Simulation summary

| formula | space group | case | method | remark | substitutional energy [eV] |
|---|---|---|---|---|---|
| ZrRuAl | No. 157 | tin substitutional on aluminum, 1 in 9 | MS-PBEl | doubtful: it includes the strain energy of another functional's geometry | 0.11 |
| Sc2H2ClBr3 | P3m1 | Te substituting for Br (site 3 of 3), 1 in 12 | optB88-vdW | doubtful: it includes the strain energy of another functional's geometry | 3.09 |
| GaI2 | No. 12 | germanium substitutional on gallium, 1 in 8 | SevenNet-0 (machine-learned potential) | doubtful: it includes the strain energy of another functional's geometry | 0.94 |
| MnFe3Al4 | No. 123 | nickel substitutional on iron (site 2 of 2), 1 in 12 | DFT-PBEsol | - | -0.76 |
| Cu3NbS2Te2 | No. 35 | selenium substitutional on sulfur, 1 in 8 | DFT-r2SCAN | - | 0.26 |
| SiC | No. 156 | copper substitutional on silicon (site 5 of 5), 1 in 35 | DFT-r2SCAN | - | 5.24 |
| Sc5GeS5 | No. 12 | nitrogen substitutional on sulfur (site 2 of 3), 1 in 20 | DFT-r2SCAN | - | 1.54 |
| Pd9Ag2Sn | P4/mmm | In substituting for Sn, 1 in 4 | PET-OMAD-S (machine-learned potential) | - | 0.38 |
| Pt2Si | No. 157 | vanadium substitutional on platinum (4-fold site), 1 in 18 | PET-OMat-S (machine-learned potential) | - | 1.02 |
| Ba3Mg4Zn4 | No. 121 | potassium substitutional on barium, 1 in 9 | r2SCAN+SOC | doubtful: it includes the strain energy of another functional's geometry | 0.92 |
| Zn3SbI3 | No. 6 | bismuth substitutional on antimony, 1 in 4 | vdW-DF-cx | doubtful: it includes the strain energy of another functional's geometry | 0.55 |
| L12 TiPt3 | Pm-3m | Re substituting for Pt, 1 in 24 | vdW-DF3-opt1 | doubtful: it includes the strain energy of another functional's geometry | 0.77 |